Calculated properties

1. NbAl₃ (space group No. 139), Cd impurity, element-rich limits at μ_i = μ_i(pure element) or where a vacancy formation energy reaches zero, other compounds neglected: RPBE on r2SCAN geometries (remark: the same calculation in r2SCAN missed its lab check) Q (V_Al mechanism, equilibrium, Nb-rich, from the most stable site) 2.41 eV, equilibrium activation energy for diffusion by the Al vacancy mechanism, relative to its most stable site (Al-rich limit) 2.97 eV